crystal; case; theory; remark; strongest-binding-site segregation energy, relative to the most stable site in bulk Rh (negative if bound) [eV]
Ag at the Σ3(111)[11̄0] coherent twin boundary in fcc Rh; 1.33 at/nm² of solute; RPBE; the same calculation in r2SCAN missed its lab check; -0.08